First-principles data

A neutral magnesium monovacancy (VMg) in Sc₆Mg₂C (Fm-3m, #225) (36-atom cell, from the pure elements) was studied in TM (remark: doubtful: it includes the strain energy of another functional's geometry), where its formation energy equals 2.50 eV. Neutral neon in an interstitial position (Neᵢ) in CaBa₃ (P4/mmm, #123) (32-atom cell, Ca-rich) was studied in r2SCAN meta-GGA, where its formation energy equals 0.92 eV. A neutral selenium monovacancy (VSe) (site 2 of 3) in Pb₇Se₆Te (R-3m, #166) (42-atom cell, from the pure elements) was studied in PET-OMat-S (machine-learned potential), where its formation energy equals 2.02 eV. Within r²SCAN+D4, a neutral oxygen monovacancy (VO) in AgCs₅O₂Te (P4/mmm, #123) (36-atom cell, from the pure elements) is found to have a formation energy of 3.58 eV. Neutral selenium on the titanium site (SeTi) (site 1 of 3) in Ti₃ZrC₂Se₂ (P3m1, #156) (32-atom cell, from the pure elements) was studied in DFT (PBEsol), where its formation energy equals 5.69 eV. Within mBEEF, neutral titanium on the molybdenum site (TiMo) in MoTi₃C₄ (R-3m, #166) (32-atom cell, from the pure elements) (remark: doubtful: it includes the strain energy of another functional's geometry) is found to have a formation energy of -2.21 eV. Within r2SCAN meta-GGA, neutral tin on the indium site (SnIn) in SnInPt₂Ba (P-1, #2) (30-atom cell, from the pure elements) is found to have a formation energy of -0.17 eV. A neutral germanium monovacancy (VGe) in Al₇Ba₂Ge (P-4m2, #115) (40-atom cell, from the pure elements) was studied in r2SCAN meta-GGA, where its formation energy equals 1.15 eV. Within optB86b-vdW, neutral antimony on the indium site (SbIn) (next to 1 As, 2 P and 1 Sb) in In₈P₆AsSb (Amm2, #38) (32-atom cell, from the pure elements) (remark: doubtful: it includes the strain energy of another functional's geometry) is found to have a formation energy of 1.77 eV. Neutral phosphorus on the germanium site (PGe) in MgGeP₂ (P-4m2, #115) (32-atom cell, from the pure elements) was studied in HSE06 hybrid DFT (remark: doubtful: it includes the strain energy of another functional's geometry), where its formation energy equals 1.37 eV. Within MS-B86bl, a neutral Ge vacancy in Ti6Ge2Si (P31m) (54-atom cell, from the pure elements) (remark: doubtful: it includes the strain energy of another functional's geometry) is found to have a formation energy of 3.76 eV. A neutral ruthenium monovacancy (VRu) in hexagonal perovskite Ru₂LaBa₃O₉ (30-atom cell, from the pure elements) was studied in r2SCAN meta-GGA (remark: doubtful), where its formation energy equals 6.69 eV. Within HSE06 hybrid DFT, neutral oxygen in an interstitial position (Oᵢ) in Zn₂V₃N (P4₁32, #213) (24-atom cell, from the pure elements) (remark: doubtful: it includes the strain energy of another functional's geometry) is found to have a formation energy of 0.03 eV. A neutral tin monovacancy (VSn) in Sn₃RhIr₂Mg₃ (P-62m, #189) (27-atom cell, from the pure elements) was studied in DFT (PBEsol) (remark: doubtful), where its formation energy equals 2.33 eV. Within r2SCAN meta-GGA, a neutral ruthenium monovacancy (VRu) (site 2 of 2) in PdRu₃Zr₂Si₃ (Amm2, #38) (36-atom cell, from the pure elements) is found to have a formation energy of 1.51 eV. Within HSE06 hybrid DFT, a neutral Pd vacancy (site 3 of 3) in Y2Pd4Ga3Ge (P-4m2) (30-atom cell, from the pure elements) (remark: doubtful: it includes the strain energy of another functional's geometry) is found to have a formation energy of 1.81 eV.